clean W(110), reaction [C3H9O3Si]* + HfCp(NMe2)3 → NMe2* + [C3H9O3Si]Hf(C5H5)(NMe2)2* (HfCp(NMe2)3 = (cyclopentadienyl)tris(dimethylamido)hafnium) at a full inhibitor layer of trimethoxy(phenyl)silane (bound by SiPh(OMe)3 → SiC9H13O3* + ½ H2; 1.3 per nm²), supercell area of 1.48 nm² by r²SCAN+rVV10 (remark: not checked against measurements) → energy of the transition state with respect to the separated reactants 1.23 eV, surface reaction barrier starting from the adsorbed state 2.41 eV
clean Si(001)-2×1, with one Sn atom in the nearest like top site that isn't bonded to the site, reaction SiH2Cl2(g) → SiHCl2* + H* (dissociative adsorption) at the two atoms of one dimer (bare Si and bare Si), 2.36 nm² cell by transition-state theory on rev-vdW-DF2//r²SCAN+rVV10 (remark: r2SCAN+rVV10 missed its lab check on barriers) → log10 of the rate constant in s⁻¹ from the adsorbed state at 800 °C 10.3, log10 of the rate constant in s⁻¹ from the adsorbed state at 1000 °C 10.5
S at the Σ11 (113)[1-10] symmetric tilt grain boundary in bcc Mo, substituting on the most open Mo site, one solute atom per 0.99 nm² by r2SCAN meta-GGA (remark: this method missed its lab check; the solute relaxes over 1 Å off that site) → dopant or impurity segregation energy, bulk Mo substitutional site as zero (negative if trapped) -1.30 eV
an O vacancy near the interface of amorphous Al2O3 on amorphous InGa3Zn2O8, 2.8 Å into the amorphous InGa3Zn2O8 from interface 2, at a site bonded to 3 Ga + 1 Zn by TASK (remark: one site in one model; shallow levels aren't counted; a lower structure may be missing) → equilibrium charge state for E_F = E_VBM of a-InGa3Zn2O8 2 e, thermodynamically stable charge state for E_F at the a-InGa3Zn2O8 CBM 0.00 e
gaseous CuBr2, name: copper dibromide by ωB97M-V without VV10//ωB97X-D3(BJ) (remark: not checked against measurements) → isotropic static electronic polarizability 15.4 Å^3
P-doped amorphous SiO2 (PSG) with eight Si atoms for every P atom (simulation cell Si32P4O74), one He atom, static, min.-energy site, 1 cell, d(center–nearest atom) = 3.26 Å in pristine glass, min. contact d(He···O) = 3.26 Å by r²SCAN+rVV10 (remark: the glass is a bond-switching model) → maximum guest harmonic frequency in the frozen-host approximation 60 cm⁻¹
the reaction CNC(CH3)NCHO* + O* → CNC(CH3)NCO* + OH* on Ir(111) by harmonic transition-state theory on optB88-vdW//rev-vdW-DF2 (remark: the same calculation in rev-vdW-DF2 missed its lab check on barriers) → log₁₀(k_1/s⁻¹), forward step, per site with θ = 1 for each adsorbed reactant, T = 200 °C -7.9, log₁₀(k_1/s⁻¹), forward step, per site with θ = 1 for each adsorbed reactant, T = 300 °C -4.0, log₁₀(k_1/s⁻¹), forward step, per site with θ = 1 for each adsorbed reactant, T = 400 °C -1.2, 300 °C reverse rate constant per site at unit coverages, log10(k/s⁻¹) -4.5
dissociative (e,2e) ionization of gas-phase TiCl2(OH) to OH⁺ and neutral TiCl2 by PBE0-D3(BJ)//ωB97X-D3(BJ) (remark: not checked against measurements) → 0 K thermochemical limit for the reaction 17.80 eV
bare Ru(0001), reaction [C2H5S]* + Hf(NMe2)4 → NMe2* + [C2H5S]Hf(NMe2)3 (Hf(NMe2)4 = tetrakis(dimethylamido)hafnium) at a full inhibitor layer of ethanethiol (bound by EtSH → C2H5S* + ½ H2; 6.3 per nm²), 1.57 nm² cell by r²SCAN+rVV10 (remark: not checked against measurements; an inhibitor lifts off the surface, over an unknown barrier; from a constrained structure, not a true saddle) → energy of the transition state with respect to the separated reactants 4.13 eV, surface reaction barrier starting from the adsorbed state 4.82 eV
regular C-C bond near the interface of SiO2 with the (0001) and (000-1) faces of 4H-SiC (model 4), 1.1 Å into the 4H-SiC from interface 1, the Si face, (0001), of 4H-SiC against SiO2, total charge 0, reaction: C-C + NH3 → C-NH2 + H-C by r²SCAN+rVV10 (remark: one path at one site in one model; not checked against measurements) → relative energy of the initial state (zero: separated neutral site and NH3 gas molecule) 0.18 eV, E_TS relative to neutral site + NH3(g) 3.33 eV, energy of the final state with respect to the neutral site plus free NH3 1.54 eV
porous organosilica glass (SiCOH) with Me/Si = 2/3 (simulation cell: Si27C18O45H54), one H2 molecule, single-cell bottleneck, center-to-nearest-atom distance 2.77 Å in the pristine glass, closest gas–glass approach 2.72 Å between H and H by r²SCAN on r²SCAN+rVV10 geometries (remark: not checked against measurements; the glass is a bond-switching model; the top is approximate, as no saddle converged) → gas permeation barrier, taken as the maximum insertion energy along the easiest path through the glass with respect to the free gas -0.01 eV, diffusion barrier (highest point on the lowest-barrier path through the glass, relative to the lowest-energy site) 0.01 eV
gaseous TeMe(CF3), name: methyl(trifluoromethyl)tellurium by binary-encounter-Bethe (BEB) theory on Hartree-Fock orbitals with an ωB97M-V threshold (remark: not checked against measurements) → total electron-impact ionization cross section at 70 eV 11.2 Å², total electron-impact ionization cross section at 100 eV 11.2 Å², total electron-impact ionization cross section at 200 eV 9.30 Å², total electron-impact ionization cross section at 500 eV 5.72 Å², total electron-impact ionization cross section at 1000 eV 3.55 Å²
outward diffusion of O at the Pt(111) surface, 2.1 O atoms/nm², from its most stable site up to 2.15 Å deep to that on the surface by RPBE on rescaled rev-vdW-DF2 geometries → overall energy barrier without zero-point correction 0.72 eV
ZnO, layered hexagonal structure, planar layers (constrained), in-plane lattice fixed to that of wurtzite (0001) at +3% biaxial strain by GGA-PBEsol (remark: not checked against measurements) → a-axis lattice parameter 3.326 Å, c 4.656 Å
InGaZnO4 (amorphous, low density, 5.53 g/cm³), O atom (bonded to 2 Ga and 2 Zn; to 1 Ga and 2 Zn without the defect; 3.44 Å from the defect) at an O vacancy holding one H (charge -1; as H on metal; the missing O was bonded to 2 In and 1 Ga; nearest metals In at 1.4 Å, In at 2.1 Å, Ga at 2.7 Å, Ga at 3.2 Å and Zn at 3.2 Å) by LAK on r²SCAN geometries (remark: such values missed their lab check; a learned potential made the glass; it may ionize in a larger cell; metals trap two of the electrons, and in HSE06 such forms are almost never as stable as charge +1) → ¹⁷O NMR quadrupolar coupling parameter C_Q -4.57 MHz
the second intermediate in the aqueous cleavage of the Si-N bond of SiH2(NH2)-NHSiH3 (a cluster model of hydrogen-rich nitride or polysilazane) by HF2⁻, 3 further explicit waters, etchant at 1 mol/L, associative path; at this point: adduct by ωB97M-V/SMD//B3LYP-D4 → bond order (Wiberg) of the Si–N linkage to the departing fragment 0.60, IAO atomic charge at the Si centre 1.35 e, IAO partial charge of the leaving nitrogen atom -1.15 e
the gas-phase dissociative ionization e⁻ + SnCl4(PMe3) → SnCl3(PMe3)⁺ + Cl + 2 e⁻ by PBE0-D3(BJ)//ωB97X-D3(BJ) (remark: not checked against measurements) → 0 K thermochemical limit for the reaction 9.56 eV
freestanding (010)-oriented monoclinic ZrO2 (P21/c) thin film with a thickness of 6 cation layers, ε_∥ = +3% (biaxial), no surface passivation by r²SCAN+rVV10 (remark: not checked against measurements) → absolute in-plane polar displacement of the cations with respect to the anions at mid-film 0.154 Å, magnitude of the relative cation–anion displacement along the surface normal in the middle of the slab 0.000 Å
the first transition state in the aqueous oxidation of the Si-H bond of SiH-H on an edge of a ten-atom cage cut from silicon and capped with H, as on a (100) face (a cluster model of silicon) by peracetic acid, 3 further explicit waters, etchant at 1 mol/L, multistep oxidation; at this point: Si-O forms and 2 H transfers by B3LYP-D4/C-PCM → r(Si–H_leaving) 1.490 Å, modulus of the imaginary frequency ω_i 372 cm⁻¹, bond-forming Si–O distance 2.052 Å, angle between the forming bond and the leaving-group bond 87 degrees
a-InGaZnO (In:Ga:Zn = 2:1:2), O atom (bonded to 1 In and 3 Zn at 1.91 to 2.11 Å), non-defective cell, melt-quench realization 3 by r²SCAN with semicore states (remark: such values missed their lab check; a learned potential made the glass) → ¹⁷O NMR quadrupolar coupling parameter C_Q -1.27 MHz
Si, substitutional Zn, most favourable atomic arrangement for each defect charge by r2SCAN meta-GGA (remark: the spin is unsure) → V_rel (q = 0) 2.1 Å^3, formation energy sensitivity to equibiaxial tensile strain in the (001) plane for the defect with charge 0, ∂E_form/∂ε -16 meV/%, dE_f/dε for uniaxial stress ∥ [110] (ε > 0 in tension, q = 0, min. over orientations) -21 meV/%, strain derivative of the defect formation energy for uniaxial stress along [110] (tensile strain positive), charge state 0, maximum over defect orientations 6 meV/%
beta-Si3N4 (0001) with 6.0 OH and 6.0 NH groups per nm², reaction O-H* + MoCp2H2 → O-MoH2(C5H5)* + CpH (MoCp2H2 = bis(cyclopentadienyl)dihydridomolybdenum), supercell area 1.50 nm², p_gas = 10 Pa by transition-state theory on rev-vdW-DF2//r²SCAN+rVV10 (remark: this method missed its lab check on sticking probabilities; the slab has a lower form) → lg(r_net / s⁻¹) per site, competing pathways excluded, T = 150 °C -10.6, lg(r_net / s⁻¹) per site, competing pathways excluded, T = 250 °C -8.8, lg(r_net / s⁻¹) per site, competing pathways excluded, T = 350 °C -7.6, lg(r_net / s⁻¹) per site, competing pathways excluded, T = 450 °C -6.7
IrAl intermetallic (Pm-3m), isolated 0.78 nm thick (111) slab, 9 atomic layers, symmetric Al termination by r2SCAN meta-GGA (remark: this method missed its lab check on elements' work functions) → Φ 4.77 eV
InN (P63mc), Fe on In's site at the I1 stacking fault on (0001), charge 0 by HSE06 on r²SCAN geometries (remark: not checked against measurements) → segregation energy at the site closest to the fault plane (negative = bound) 0.022 eV, segregation energy at the lowest-energy site near the fault (negative = bound) 0.001 eV